Simulation summary

formula; space group; case; theory; result
BC3Fe2; Fmm2; -; GGA-PBEsol; formation energy from the elements 0.26 eV/atom
YRu2Cd3; P6/mmm; at 10 GPa; r²SCAN; "a-axis length 5.313 angstrom; c 4.535 angstrom; density 9.412 g/cm3; average nearest-neighbor distance 2.752 angstrom; d_min(Y–first shell) 3.067 angstrom; maximum first-shell Y–neighbour separation r_max 3.067 angstrom"